compound  case  method  remark  result
adsorbed SiH4 on Mo(321) with preadsorbed (CH3)3CN at 3.0 per nm²  1.67 nm² cell  rev-vdW-DF2  the layer rearranges into a higher form than its reference, and a lower one may exist; an adsorbed state may be short-lived; it may split as it lands; the layer has a lower arrangement that the search missed; the search may have missed a lower arrangement of the layer  shortest Si-Mo distance (adsorbate Si, surface Mo) 2.48 Å; shortest H-Mo distance (adsorbate H, surface Mo) 1.81 Å; d_max(Si-H) within the adsorbate 1.83 Å
SiCH3(ads) on Mo5Si3(110) with Si termination  -  rev-vdW-DF2  -  shortest Si-Mo distance (adsorbate Si, surface Mo) 2.43 Å; shortest Si_ads–Si_surf distance 2.55 Å; C-H bond length of the adsorbed species 1.10 Å; C-Si bond length of the adsorbed species 1.88 Å